CdGaON [Pca21], gallium on the cadmium site (GaCd) / r²SCAN with HSE06 band edges / (+1/0) CTL above the VBM 1.63 eV / (+1/0) CTL below the CBM 0.02 eV
CaTe2F10 [C2/c] / r²SCAN+rVV10 / theoretical monolayer band gap 5.60 eV / theoretical smallest direct gap of the isolated layer 6.05 eV / theoretical single-layer band gap including spin-orbit interaction 5.51 eV
BaAg3Al2 [Cmcm], (001) surface, ending in half a plane of Al over BaAg3 / r²SCAN / half the trace of the surface stress tensor (tensile positive) 0.3 N/m
BeCdSi2P4 [I-4], dysprosium-for-cadmium substitution (DyCd) / r²SCAN with HSE06 band edges (remark: 4f levels left out) / (+1/0) CTL above the VBM 1.82 eV / (+1/0) CTL below the CBM 0.24 eV
LiCl·H2O [Cmcm], chlorine self-interstitial (Cl_i) / r²SCAN with HSE06 band edges / no. of unpaired e⁻ (charge +1) 0.00 / no. of unpaired e⁻ (charge 0) 1 / no. of unpaired e⁻ (charge -1) 0.00
SrGa2.5Al1.5O7 [C2/c], random alloy / r²SCAN / average volume per atom 13.8 Å^3/atom
rock-salt lead monotelluride [Fm-3m], lithium-for-lead substitution (LiPb) / HSE06 / (0/-1) CTL above the VBM 0.00 eV / (0/-1) CTL below the CBM 1.15 eV
zircon-type hafnium(IV) silicate, neutral oxygen vacancy (VO), neutral charge state / RPA+ on HSE06's orbitals (remark: this method missed its lab check) / formation energy E_f for μ = ½E(isolated O2) 6.26 eV
La2SiO4Se [Pbcm], (100) surface plane, Se-terminated, with La beneath, from the bulk band edges / HSE06 / E_vac − E_VBM 5.99 eV
MgCd4S5 [I-4], N on S's site, site 8g at 0.1 0.81 0.76 / r²SCAN+rVV10 with HSE06 band edges (remark: further charges may be stable) / ZPL energy for electron capture by the 0 charge state 1.77 eV / Franck–Condon relaxation energy on electron trapping by the 0 charge state 0.43 eV / mean phonon energy ħω for electron capture at q = 0 29 meV / HR factor S, lower limit (e⁻ capture, charge state 0) 14.8 / classical nonradiative multiphonon (NMP) barrier for electron capture in charge state 0 1.07 eV / photoluminescence peak energy for radiative recombination of a conduction-band electron with the defect in charge state 0 1.35 eV
cubic Sc2O3 [Ia-3], Mg on Sc's site next to a vacancy of Sc / HSE06 (remark: Mg_Sc–v_Sc(-4) may not be converged; shallow levels aren't counted) / min. stable charge state -4 e
Hg0.733Ru0.267S [F-43m], random alloy / r²SCAN+rVV10 (remark: The cell didn't keep the structure that is given, since its atoms moved up to 1.1 Å from their sites, so its values are those of a distorted form) / average length of the mercury–sulfur bonds in this structure 2.63 angstrom / average length of the ruthenium–sulfur bonds in this structure 2.27 angstrom
monoclinic zirconium(IV) oxide [P21/c], vacancy-mediated sulfur diffusion on the oxygen sublattice, neutral charge state / HSE06 (remark: In HSE06, in the smaller cell, the end of a hop relaxed to below the form that HSE06's barrier counts from, so that barrier may be too low by about 0.1 eV) / energy barrier for migration along [0 1 0] 2.60 eV
beta-zinc(II) oxalate, (001) surface plane, O-terminated, with O and C beneath, from the bulk band edges / r²SCAN / CBM depth below vacuum 4.10 eV
Mn3GeC [I4/mcm], (101) surface plane, C-terminated, with Mn beneath / r²SCAN / work function φ 4.66 eV
WTe0.121S1.879 [R3m], substitutionally disordered alloy / r²SCAN+rVV10 / formation enthalpy -0.86 eV atom⁻¹
CrP4 (chromium tetraphosphide) [C2/c], (110) surface plane, terminated by a half layer of P, with P beneath / r²SCAN / half the trace of the surface stress tensor (tensile positive) 1.9 N/m
Ba4AuGa [P4/mmm], (001) surface, ending in Ba over Au and, on the other side, ending in Ba over Ga / r²SCAN+rVV10 / average surface formation energy 0.35 J/m2 / E_cleav 43.4 meV/Å² / average isotropic surface stress (positive = tensile) 0.1 N/m
BaS3 (barium trisulfide) [P-421m], hydrogen at an interstitial site (H_i), Δμ at the growth limit of lowest defect ΔH_f / r²SCAN+rVV10 with HSE06 band edges / defect formation energy at the valence band maximum (q = +1) 0.68 eV / defect formation energy at the valence band maximum (q = 0) 1.55 eV / defect formation energy at the valence band maximum (q = -1) 2.63 eV
ZnSe (zinc monoselenide), interstitial chlorine (Cl_i) diffusion, 1+ charge state / r²SCAN (remark: this method missed its lab check) / E_mig for diffusion in three dimensions 0.59 eV
HoHSe [P-6m2], (11-22) surface plane, terminated by a half layer of HoHSe, with HoHSe beneath / r²SCAN (remark: 4f levels left out) / theoretical band gap at the surface 1.92 eV
Fe5Al8 [I-43m], (211) surface plane, terminated by a half layer of Al, with 2 Al and 2 Al beneath / r²SCAN / work function φ 4.30 eV
SrCu2O4 [I41/a], copper on the strontium site (CuSr) / HSE06 / (+2/0) CTL above the VBM 0.66 eV / (+2/0) CTL below the CBM 1.65 eV
C15 ZrZn2, (111) surface plane, Zr-terminated, with Zn beneath / r²SCAN / work function φ 3.60 eV